DFT results

When W7Ta in Im-3m is calculated with r2SCAN, the plasma frequency ωp is 7.03 eV, the √⟨v_F²⟩ is 9.53 ×10⁵ m/s and the resistivity–mean free path product (ρλ) is 10.2 ×10⁻¹⁶ Ω m².